First-principles data

HLE17 predicts that a (001)-oriented surface of CsBH4 (F-43m) (slab thickness = 14.4 Å) has a calculated direct band gap of 7.085 eV.
DFT (PBEsol) predicts that a (101)-oriented surface of Sn2CeMg (I-42m) (slab thickness = 13.5 Å) has a net magnetic moment μ of 0.2 μB/atom.